Calculated properties

C-for-Si substitution at the (131) twin interface in TiSi$_2$ with the C54 structure, occupying the Si site 0.7 Å away from the GB plane, solute areal density 1/(0.73 nm²), shortest axis a, longest axis c; r²SCAN (remark: not checked against measurements; the solute relaxes over 1 Å off that site); E$_{seg}$ relative to a substitutional site in bulk TiSi$_2$ (negative if bound) -1.52 eV